Computed values

amorphous In-Ga-O with In:Ga = 1:1, O atom (bonded to 1 In and 2 Ga; 3.63 Å from the defect) at interstitial H (charge -1; as H on metal; nearest metals In at 1.8 Å, Ga at 2.7 Å, In at 2.8 Å, Ga at 2.9 Å and Ga at 3.1 Å) / LAK on r2SCAN geometries (remark: such values missed their lab check; a learned potential made the glass; usually not the lowest form at this charge) / ¹⁷O quadrupolar coupling constant C_Q 4.83 MHz
amorphous In-Ga-Zn oxide (In:Ga:Zn = 2:1:1), O atom (bonded to 2 In and 2 Ga; 3.88 Å from the defect) at interstitial H (charge -1; as a hydroxyl; nearest metals In at 2.8 Å, In at 2.8 Å, In at 2.9 Å, In at 3.0 Å and In at 3.1 Å) / HSE06 on r2SCAN geometries (remark: such values missed their lab check; a learned potential made the glass; it may ionize in a larger cell; metals trap two of the electrons, and in HSE06 such forms are almost never as stable as charge +1; includes a lasting rearrangement of the glass) / ¹⁷O quadrupolar coupling constant C_Q -3.67 MHz
amorphous InGaZnO4 (cooled at 3 K/ps), O atom (bonded to 2 In and 2 Ga at 1.99 to 2.24 Å), defect-free, quenched sample 8 / HSE06 on r2SCAN geometries (remark: such values missed their lab check; a learned potential made the glass; the sign means little, as η is near 1) / ¹⁷O quadrupolar coupling constant C_Q -2.04 MHz
amorphous Ga-Zn-O with Ga:Zn = 1:2, O atom (bonded to 1 Ga and 2 Zn; 3.32 Å from the defect) at an O vacancy (charge +2; the missing O was bonded to 4 Zn; nearest metals Zn at 2.2 Å, Zn at 2.6 Å, Zn at 3.0 Å, Ga at 3.1 Å and Zn at 3.2 Å) / LAK on r2SCAN geometries (remark: such values missed their lab check; a learned potential made the glass) / ¹⁷O quadrupolar coupling constant C_Q 3.97 MHz
amorphous Ga2O3, O atom (bonded to 3 Ga; 3.18 Å from the defect) at interstitial H (charge +1; as a hydroxyl; nearest metals Ga at 2.4 Å, Ga at 2.5 Å, Ga at 2.8 Å, Ga at 3.3 Å and Ga at 3.3 Å) / r²SCAN (remark: such values missed their lab check; a learned potential made the glass; includes a lasting rearrangement of the glass) / ¹⁷O quadrupolar coupling constant C_Q 5.55 MHz / asymmetry parameter η of the electric field gradient tensor 0.57
non-crystalline In–Ga–Zn oxide with [In]:[Ga]:[Zn] = 3:1:2, O atom (bonded to 1 Ga and 3 Zn; 3.95 Å from the defect) at interstitial H (charge -1; as a hydroxyl; nearest metals Zn at 2.3 Å, Zn at 2.5 Å, In at 2.6 Å, In at 2.6 Å and In at 2.9 Å) / HSE06 on r2SCAN geometries (remark: such values missed their lab check; a learned potential made the glass; it may ionize in a larger cell; metals trap two of the electrons, and in HSE06 such forms are almost never as stable as charge +1) / ¹⁷O quadrupolar coupling constant C_Q 0.99 MHz
non-crystalline In–Ga–Zn oxide with [In]:[Ga]:[Zn] = 10:1:1, O atom (bonded to 2 In and 1 Ga; 2.75 Å from the defect) at interstitial H (charge -1; as a hydroxyl; nearest metals Ga at 2.4 Å, In at 2.4 Å, Zn at 2.6 Å, In at 2.8 Å and In at 3.1 Å) / HSE06 on r2SCAN geometries (remark: such values missed their lab check; a learned potential made the glass; metals trap two of the electrons, and in HSE06 such forms are almost never as stable as charge +1; includes a lasting rearrangement of the glass) / ¹⁷O quadrupolar coupling constant C_Q 5.61 MHz
amorphous In-Zn oxide (In:Zn = 1:5), O atom (bonded to 4 Zn; 3.32 Å from the defect) at interstitial H (charge +1; as a hydroxyl; nearest metals Zn at 2.4 Å, In at 2.8 Å, Zn at 2.8 Å, Zn at 2.8 Å and In at 2.9 Å) / HSE06 on r2SCAN geometries (remark: such values missed their lab check; a learned potential made the glass; includes a lasting rearrangement of the glass) / ¹⁷O quadrupolar coupling constant C_Q 1.64 MHz
amorphous In-Zn-O with In:Zn = 2:1, O atom (neighbours Zn at 1.92 Å (which has 4 O), Zn at 1.97 Å (4 O), Zn at 2.03 Å (4 O), In at 2.22 Å (6 O); 2.7 Å from the defect) at an O vacancy holding two H (charge 0; as two H on metals; the missing O was bonded to 2 In and 2 Zn; nearest metals In at 2.1 Å, Zn at 2.2 Å, Zn at 2.3 Å, In at 2.3 Å and Zn at 3.3 Å) / LAK on r2SCAN geometries (remark: such values missed their lab check; a learned potential made the glass) / ¹⁷O quadrupolar coupling constant C_Q -2.68 MHz / asymmetry parameter η of the electric field gradient tensor 0.31
non-crystalline In–Ga–Zn oxide with [In]:[Ga]:[Zn] = 1:3:2, O atom (bonded to 3 Ga at 1.83 to 2.04 Å), undefected host, quenched structure no. 3 / r2SCAN with semicore states (remark: such values missed their lab check; a learned potential made the glass) / ¹⁷O quadrupolar coupling constant C_Q 4.45 MHz
non-crystalline In–Ga–Zn oxide with [In]:[Ga]:[Zn] = 4:2:3, O atom (bonded to 2 In and 2 Zn at 2.03 to 2.26 Å), undefected host, quenched structure no. 4 / r²SCAN (remark: such values missed their lab check; a learned potential made the glass) / ¹⁷O quadrupolar coupling constant C_Q 2.43 MHz / asymmetry parameter η of the electric field gradient tensor 0.83
amorphous In-Zn oxide (In:Zn = 1:1), O atom (neighbours Zn at 2.07 Å (which has 4 O), In at 2.13 Å (5 O), In at 2.14 Å (5 O), In at 2.14 Å (5 O); 2.26 Å from the defect) at an O vacancy (charge +2; the missing O was bonded to 4 In; nearest metals In at 2.3 Å, In at 2.3 Å, In at 2.3 Å, In at 2.5 Å and In at 3.3 Å) / HSE06 on r2SCAN geometries (remark: such values missed their lab check; a learned potential made the glass; the structure isn't a minimum in HSE06; includes a lasting rearrangement of the glass; the sign means little, as η is near 1) / ¹⁷O quadrupolar coupling constant C_Q 2.02 MHz / asymmetry parameter η of the electric field gradient tensor 0.86